Simulation summary

ordered CdPbS0.5Te1.5 (space group P3m1) / PBEsol (remark: doubtful) / mean electronic relative permittivity 8.860 / long-wavelength refractive index (mean over directions) 2.977
BaPbHf2O6 (space group Imm2) / r²SCAN / calculated band gap 4.17 eV